## Hg4PbSiP4 (#38)
GGA-PBEsol results
remark: doubtful: the cell's symmetry or starting geometry may have kept it from a lower structure
mass per unit volume: 8.291 g/cm3
average nearest-neighbor distance: 2.471 Å
a-axis lattice constant: 9.517 Å
unit cell dimension b: 3.220 Å
c lattice constant: 15.18 Å
average distance from the Hg site to the atoms in its nearest-neighbour shell: 2.672 Å

## YScGaN3 (#44)
MACE-MPA-0 (machine-learned potential) results
minimum optical phonon frequency ω_min at the Γ point (imaginary modes negative): -173.1 1/cm

## Sr2TiNbO6 (#123), sheared by +1.5% between the [110] and [001] axes
AM05 results
calculated band-gap energy: 0.0 eV

## GeSc2Se2Te2 (#44)
GGA-PBEsol results
volume per atom: 25 Å³/atom

## L12 Fe3Pt
r²SCAN+rVV10 results
remark: doubtful
average band velocity magnitude at EF: 2.981 10⁵ m/s

## NiFe (#221)
PW91 results
calculated band-gap energy: 0.0 eV

## BiSb3Se4Te2 (#6), (001) plane strained biaxially by +3%, remaining dimensions unchanged
TPSS results
remark: doubtful
hole eff. mass (directional harmonic avg.): 0.208 m_e

## W2CoPt (#25), P = 8 GPa
LDA results
volume per atom: 13 Å³/atom